Computed values

formula & theory & remark & result \\
\hline
interface between a-MgO and AlGaAs$_{2}$ & r²SCAN with hybrid band edges & a learned potential made the glass; this method failed its lab check & electron barrier 0.803 eV; hole barrier 3.122 eV \\
TiSi$_{2}$(010) (Cmcm)/ScNbO$_{4}$(010) (P2/c) Schottky contact & r²SCAN+rVV10 with HSE06 band edges & this method failed a lab check: a barrier's change between two metals on one substrate & electron barrier 0.59 eV; hole barrier 4.54 eV \\
interface between a-Lu$_{0.9}$Si$_{0.1}$O$_{1.55}$ and GaN & r²SCAN with hybrid band edges & a learned potential made the glass; this method failed a lab check: barrier for electrons & electron barrier 1.555 eV \\
Nb on AlGaAs2(110) & r²SCAN with HSE06 band edges & this method failed a lab check: a barrier's change between two contacts on one III–V crystal; this method failed a lab check: a barrier's change between two nitrides or other such compounds on Si or Ge & electron barrier 0.64 eV; hole barrier 1.10 eV \\